{"formula": "a single Mo adatom on two layers of pseudomorphic Mo on Ta(110)", "xc": "transition-state theory on PBEsol with r²SCAN+rVV10's prefactor", "remark": "not checked against measurements; the added element's arrangement is assumed", "hop frequency per pathway in the easiest direction at 25 °C [s⁻¹]": 25, "hop frequency per pathway in the easiest direction at 100 °C [s⁻¹]": 3600, "hop frequency per pathway in the easiest direction at 250 °C [s⁻¹]": 1.1e+06, "hop frequency per pathway in the easiest direction at 400 °C [s⁻¹]": 2.5e+07}
{"formula": "the gas-phase addition MoO2(acac)2 + H2 → MoH(O)(acac)2(OH)", "case": "acac: acetylacetonate", "xc": "r²SCAN-D4//ωB97X-D3(BJ)", "remark": "not checked against measurements", "enthalpy barrier at 298 K with respect to the free reactants on the singlet potential energy surface [kJ mol⁻¹]": 195.5}